Computed values

At the rev-vdW-DF2 level, F elimination from adsorbed ZrF2 to adsorbed ZrF on Si-terminated ZrSi2(021) (lattice axes c < a < b) shows a Zr-F distance in the transition state (breaking bond) of 2.66 Å, a magnitude of the transition state's imaginary frequency (rigid slab) of 85 cm-1, a net Bader charge on the adsorbate in the transition state of 0.13 e and a zero-point correction to the forward barrier of -0.01 eV.